| Compound | Case | Functional | Remark | Result |
|---|---|---|---|---|
| reaction Ru(EtCp)(dmpd)* → Ru(cyclo[C(CHCH3)CHCHCHCH])(dmpd)* + H* on Ru(0001) precovered with 7.5 NH per nm² | 1.59 nm² cell, dmpd: 2,4-dimethylpentadienyl | optB88-vdW//rev-vdW-DF2 | the same calculation in rev-vdW-DF2 missed its lab check on clean surfaces' barriers | ETS − EIS, with the adsorbed reactant as initial state 0.98 eV |
| loss of one F atom from adsorbed SiF2 to the Mo(110) surface, leaving SiF* and F* | - | RPBE//rev-vdW-DF2 | - | ETS − EIS, with the adsorbed reactant as initial state 0.30 eV; ETS relative to the gas-phase reactant -1.62 eV |
| CCHCHCHCCHO(a) → CCHCHCHC(a) + HCO(a) on the iridium (211) surface | - | r2SCAN+rVV10//rev-vdW-DF2 | the same calculation in rev-vdW-DF2 missed its lab check | ETS − EIS, with the adsorbed reactant as initial state 0.77 eV |
| the reaction CH3CH2CH3* → CH3CH2CH2* + H* on Rh(211) | - | optB88-vdW//rev-vdW-DF2 | the same calculation in rev-vdW-DF2 missed its lab check | ETS − EIS, with the adsorbed reactant as initial state 0.49 eV; ETS relative to the gas-phase reactant -0.06 eV |